Simulation summary

crystal  symmetry  theory  effective density of states in the valence band at 300 K [per cm³]  energy separation to the next valence band of the same spin [eV]  absolute energy difference between the majority- and minority-spin VBMs [eV]
Ca2FeReO6  P21/c  r2SCAN+U  1.2e+20  0.00  1.37
CoFe3Sb2(PO4)6  R3  r2SCAN+U  3.3e+20  0.03  0.01
Cd2NiPaO6  C2/m  r2SCAN+U  2.7e+19  0.80  0.60
cerium oxychloride (CeOCl)  P4/nmm  r2SCAN+U  4.9e+20  0.03  2.80